Computed values

Formula	Case	Theory	Remark	Result
a-In-Ga-O (cation ratio In:Ga = 1:1)	O atom (bonded to 2 In and 1 Ga; to 1 In and 2 Ga without the defect; 2.62 Å from the defect) at interstitial H (charge +1; as a hydroxyl; nearest metals In at 2.5 Å, In at 2.6 Å, In at 2.7 Å, Ga at 2.8 Å and Ga at 2.8 Å)	r2SCAN	such values missed their lab check; a learned potential made the glass; includes a lasting rearrangement of the glass	¹⁷O C_Q 5.20 MHz; EFG asymmetry parameter η 0.40
a-In-Zn-O (cation ratio In:Zn = 2:1)	O atom (bonded to 3 In at 2.07 to 2.16 Å), melt-quench model no. 8, without defects	r2SCAN with semicore states	such values missed their lab check; a learned potential made the glass	¹⁷O C_Q 3.80 MHz
a-In-Ga-O (cation ratio In:Ga = 1:2)	O atom (bonded to 3 Ga at 1.80 to 2.20 Å), melt-quench model no. 4, without defects	r2SCAN with semicore states	such values missed their lab check; a learned potential made the glass	¹⁷O C_Q -4.18 MHz
amorphous In-Ga-Zn-O (In:Ga:Zn = 1:3:2)	O atom (bonded to 1 In, 1 Ga and 1 Zn; 3.26 Å from the defect) at interstitial H (charge +1; as a hydroxyl; nearest metals Zn at 2.3 Å, In at 2.6 Å, Ga at 2.8 Å, Zn at 2.9 Å and Ga at 2.9 Å)	LAK on r2SCAN geometries	such values missed their lab check; a learned potential made the glass; includes a lasting rearrangement of the glass	¹⁷O C_Q 3.81 MHz
low-density a-InGaZnO$_{4}$ (ρ = 5.53 g/cm³)	O atom (bonded to 1 In and 2 Ga; 2.85 Å from the defect) at an O vacancy (charge 0; the missing O was bonded to 2 In and 2 Ga; nearest metals Ga at 1.8 Å, In at 1.9 Å, Ga at 2.4 Å, In at 2.6 Å and Ga at 3.4 Å)	LAK on r2SCAN geometries	such values missed their lab check; a learned potential made the glass	¹⁷O C_Q 5.18 MHz
amorphous In-Ga-Zn-O (In:Ga:Zn = 1:4:1)	O atom (bonded to 1 In and 2 Ga; to 1 In and 3 Ga without the defect; 3.07 Å from the defect) at an O vacancy holding one H (charge -1; as H on metal; the missing O was bonded to 1 In, 1 Ga and 1 Zn; nearest metals Ga at 1.7 Å, In at 2.0 Å, Zn at 2.2 Å, Ga at 3.2 Å and Ga at 3.7 Å)	HSE06 on r2SCAN geometries	such values missed their lab check; a learned potential made the glass; metals trap two of the electrons, and in HSE06 such forms are almost never as stable as charge +1	¹⁷O C_Q 4.42 MHz
a-In-Zn-O (cation ratio In:Zn = 1:2)	O atom (bonded to 1 In and 3 Zn at 1.95 to 2.28 Å), melt-quench model no. 3, without defects	r2SCAN with semicore states	such values missed their lab check; a learned potential made the glass	¹⁷O C_Q 3.51 MHz
amorphous In-Ga-Zn oxide (In:Ga:Zn = 3:1:1)	O atom (bonded to 3 In; 3.34 Å from the defect) at an O vacancy (charge +2; the missing O was bonded to 2 In and 1 Ga; nearest metals Ga at 2.1 Å, In at 2.2 Å, In at 2.3 Å, In at 3.1 Å and Zn at 3.4 Å)	HSE06 on r2SCAN geometries	such values missed their lab check; a learned potential made the glass; the sign means little, as η is near 1	¹⁷O C_Q 4.04 MHz
amorphous In-Ga oxide (In:Ga = 3:1)	O atom (bonded to 3 In; 3.26 Å from the defect) at interstitial H (charge -1; as a hydroxyl; nearest metals Ga at 2.4 Å, In at 2.6 Å, In at 2.7 Å, In at 2.8 Å and In at 2.9 Å)	HSE06 on r2SCAN geometries	such values missed their lab check; a learned potential made the glass; metals trap two of the electrons, and in HSE06 such forms are almost never as stable as charge +1; includes a lasting rearrangement of the glass; the sign means little, as η is near 1	¹⁷O C_Q 5.10 MHz
a-Ga-Zn-O (cation ratio Ga:Zn = 2:1)	O atom (bonded to 2 Ga and 1 Zn; 2.34 Å from the defect) at interstitial H (charge +1; as a hydroxyl; nearest metals Zn at 2.4 Å, Ga at 2.4 Å, Ga at 2.6 Å, Zn at 2.6 Å and Ga at 2.8 Å)	LAK on r2SCAN geometries	such values missed their lab check; a learned potential made the glass; includes a lasting rearrangement of the glass	¹⁷O C_Q 5.66 MHz
amorphous In-Ga-Zn oxide (In:Ga:Zn = 3:2:1)	O atom (neighbours Ga at 1.85 Å (which has 4 O), Zn at 1.86 Å (4 O), In at 2.06 Å (5 O); 2.32 Å from the defect) at an O vacancy (charge +2; the missing O was bonded to 1 In, 2 Ga and 1 Zn; nearest metals In at 2.3 Å, Zn at 2.4 Å, Ga at 2.6 Å, Ga at 2.7 Å and Ga at 3.1 Å)	r2SCAN	such values missed their lab check; a learned potential made the glass	¹⁷O C_Q 4.96 MHz; EFG asymmetry parameter η 0.34
amorphous In-Ga-Zn-O (In:Ga:Zn = 1:2:1)	O atom (bonded to 1 In and 2 Ga; 3.17 Å from the defect) at an O vacancy holding two H (charge +2; as one H on metal and a hydroxyl; the missing O was bonded to 1 In, 1 Ga and 1 Zn; nearest metals Zn at 1.9 Å, Ga at 2.1 Å, In at 2.9 Å, Ga at 3.3 Å and Ga at 3.3 Å)	LAK on r2SCAN geometries	such values missed their lab check; a learned potential made the glass	¹⁷O C_Q 6.42 MHz
a-In-Zn-O (cation ratio In:Zn = 5:1)	O atom (neighbours In at 2.08 Å (which has 6 O), In at 2.10 Å (5 O), In at 2.14 Å (6 O); 2.75 Å from the defect) at interstitial H (charge -1; as H on metal; nearest metals In at 1.9 Å, In at 2.0 Å, Zn at 2.7 Å, In at 3.2 Å and In at 3.4 Å)	r2SCAN	such values missed their lab check; a learned potential made the glass; usually not the lowest form at this charge	¹⁷O C_Q 3.93 MHz; EFG asymmetry parameter η 0.22
Ga$_{2}$O$_{3}$ with an amorphous structure	O atom (bonded to 3 Ga; 2.55 Å from the defect) at interstitial H (charge -1; as H on metal; nearest metals Ga at 1.6 Å, Ga at 1.9 Å, Ga at 2.9 Å, Ga at 3.0 Å and Ga at 3.4 Å)	r2SCAN	such values missed their lab check; a learned potential made the glass; usually not the lowest form at this charge; includes a lasting rearrangement of the glass	¹⁷O C_Q 5.61 MHz; EFG asymmetry parameter η 0.55
amorphous In-Ga-Zn-O (In:Ga:Zn = 5:1:6)	O atom (bonded to 3 In and 1 Zn; 3.58 Å from the defect) at interstitial H (charge -1; as a hydroxyl; nearest metals Zn at 2.4 Å, In at 2.4 Å, Zn at 2.4 Å, In at 2.5 Å and Zn at 2.9 Å)	r2SCAN	such values missed their lab check; a learned potential made the glass; the structure isn't a minimum in HSE06; it may ionize in a larger cell; metals trap two of the electrons, and in HSE06 such forms are almost never as stable as charge +1	¹⁷O C_Q 1.85 MHz; EFG asymmetry parameter η 0.55
a-In-Zn-O (cation ratio In:Zn = 1:1)	O atom (bonded to 2 In and 2 Zn; 2.91 Å from the defect) at an O vacancy holding one H (charge +1; as H on metal; the missing O was bonded to 3 In and 1 Zn; nearest metals Zn at 1.8 Å, In at 2.2 Å, In at 2.3 Å, In at 2.8 Å and In at 2.9 Å)	HSE06 on r2SCAN geometries	such values missed their lab check; a learned potential made the glass; the sign means little, as η is near 1	¹⁷O C_Q 3.48 MHz